First-principles data

formula  symmetry  system  method  surface energy [J/m²]
CrTa₅(100) surface  Cmmm, #65  d_slab = 9.2 Å  SevenNet-l3i5 (machine-learned potential)  1.85